DFT results

Ba12TiO8(O2)6 [P-4] by r²SCAN → volume per atom 19.5 Å3/atom
Cu2SnSeS2 [Cmc21] by r²SCAN → volumetric mass density 5.12 g/cm^3, decomposition energy ΔEd (compound minus competing phases) 31 meV/atom, crystal binding energy relative to isolated atoms 3.62 eV/atom
Sr2VSbO6 [Pna21], (210) surface by r²SCAN → γ_surf 0.59 J m-2
Ca4MgSe5 [I4/m] by HSE06 with spin-orbit coupling → difference between the direct and fundamental band gaps (HSE06+SOC) 0.53 eV, HSE06 energy gap without minus with spin-orbit interaction 0.14 eV
CrB-type TaB(001) by r²SCAN → electron work function 3.60 eV; vs experiment: TaB (Cmcm): work function = 2.9 eV
La4Er2O9 [C2/m] by HSEsol (remark: 4f levels left out) → computed energy gap 4.82 eV
CsCa2Cl5 [Cmmm] by HSE → computed energy gap 6.36 eV
Ca3MoO6 [R3] by HSE → computed energy gap 4.12 eV
Mg3Mo7O24 [P21] by r2SCAN+U → bulk modulus B0 25 GPa
ZnH(OH) [Pnma] by r²SCAN → volume per atom 9.9 Å3/atom
Ru3Nb5O16 [P-421m] by r²SCAN → volumetric mass density 6.24 g/cm^3, crystal binding energy relative to isolated atoms 6.36 eV/atom, N(EF) 0.213 per eV per atom
La3O4 [R-3m] by r²SCAN → volumetric mass density 6.76 g/cm^3, decomposition energy ΔEd (compound minus competing phases) 80 meV/atom, crystal binding energy relative to isolated atoms 6.74 eV/atom, N(EF) 0.33 per eV per atom
Hf7Pt8AlGe8 [F-43m] by r²SCAN → G-modulus 55 GPa, tensile modulus 149 GPa
K2Zr(PO4)2 [P-3], (0001) surface by r2SCAN+rVV10 → semilocal ionisation potential IP = E_vac − EV 5.91 eV, E_vac − E_CBM (semilocal DFT) 0.51 eV
KGe3P3 [C2/m] by HSE → computed energy gap 0.97 eV
Na2HgSiO4 [Pc], interstitial H by the study of a defect in HSE06 (with r2SCAN's lattice and size correction) → H⁺ interstitial formation energy at the valence band edge with respect to gas-phase H2 (HSE06 hybrid functional) -1.79 eV